1. AlB3Sb2As2 [#8]: B3LYP+SOC (remark: doubtful: it includes the strain energy of another functional's geometry) energy of mixing ΔE_mix (reference states: AlB3As4 and AlB3Sb4, both in space group Cm) 94.30 meV atom⁻¹